We ran rev-vdW-DF2//r²SCAN+rVV10 on β-Si3N4(10-10) with 4.5 NH2 and 4.5 NH per nm², after replacing 3.0 NH2 per nm² by Cl (1.32 nm² supercell) and found that its ΔE_vac vs. the unmodified surface (referenced to the potential deep in the slab) is 1.03 eV.
We ran rev-vdW-DF2//r²SCAN+rVV10 on a reconstructed α-cristobalite SiO2(101) with NH2, after adsorbing 4.9 HCl per nm² (1.63 nm² supercell) (remark: the surface is metastable, as it has a lower form) and found that its ΔE_vac vs. the unmodified surface (referenced to the potential deep in the slab) is 2.23 eV.
We ran RPBE//r²SCAN+rVV10 on Ge(100)-(2×1):H (one H on each dimer atom) with 4.7 H per nm² replaced by Br (1.28 nm² supercell) (remark: r2SCAN+rVV10 missed its lab check on level shifts) and found that its ΔE_vac vs. the unmodified surface (referenced to the potential deep in the slab) is 1.03 eV.
We ran r²SCAN+rVV10 on initially bare tetragonal SrTiO3(001), TiO2-ended, after replacing 7.4 O per nm² by S (1.21 nm² supercell) (remark: a rebuilt layer, which a real surface needn't reach) and found that its ΔE_vac vs. the unmodified surface (referenced to the potential deep in the slab) is 1.22 eV.